Q: What does HSEsol give for NaLiInGaS4 [I-4] (remark: doubtful: the cell and its end members may not have kept one structure)?
A: The formation energy referenced to the I-4 phases of Li2InGaS4 and Na2InGaS4 is 26.51 meV atom⁻¹.